Calculated properties

- CoSi2 (space group Fm-3m), free-standing 3.99 nm thick (111) film, 39 atomic layers, both faces Si-terminated and cut 0.77 Å above the next Co layer, 300 K, current along [10-1]: RPBE on rescaled r2SCAN geometries (remark: not checked against measurements) ballistic-limit G/W (chemical potential shift Δμ = -0.2 eV) 41.4 G₀/nm, ballistic-limit G/W (chemical potential shift Δμ = -0.1 eV) 39.2 G₀/nm, ballistic-limit G/W (chemical potential shift Δμ = +0.1 eV) 36.2 G₀/nm, ballistic-limit G/W (chemical potential shift Δμ = +0.2 eV) 33.5 G₀/nm